Computed values

Task: estimate the DFT (PBEsol) result for PtNiRh3Ir2 [P-1].
Answer: density of states within about 0.4 eV of the Fermi energy 1.341 states/eV per atom and Ir2Rh3Pt2–Ir2Rh3Ni2 mixing energy (C2/m endmembers as reference) 0.081 meV atom⁻¹